DFT results

Within r2SCAN+D3(BJ)-ATM, P substituting for O in MgO (I4/mmm) (under +0.8% of biaxial strain in the (001) plane, 1 in 27) is found to have an energy of substitution of 10.02 eV.